rhombohedral Y4CN2 (space group R-3m, rhombohedral) was studied in r2SCAN+rVV10, where its density ρ equals 5.17 g/cc, its E_compound − E_competing phases equals 67 meV atom⁻¹, its cohesive energy (E_coh) equals 6.23 eV per atom and its electronic density of states at the Fermi level N(EF) equals 0.19 per eV per atom.
monoclinic GaSnTaO6 (space group P2/c, monoclinic) was studied in r2SCAN+rVV10, where its density ρ equals 7.75 g/cc, its E_compound − E_competing phases equals 65 meV atom⁻¹ and its cohesive energy (E_coh) equals 5.97 eV per atom.
rhombohedral LaFe4Si2 (space group R-3m, rhombohedral) was studied in r2SCAN, where its density ρ equals 6.33 g/cc, its E_compound − E_competing phases equals 7 meV atom⁻¹, its cohesive energy (E_coh) equals 4.94 eV per atom and its electronic density of states at the Fermi level N(EF) equals 0.61 per eV per atom.
Within r2SCAN, monoclinic CdBe2O3 (space group Pm, monoclinic) is found to have a density ρ of 5.42 g/cc, an E_compound − E_competing phases of 52 meV atom⁻¹ and a cohesive energy (E_coh) of 5.22 eV per atom.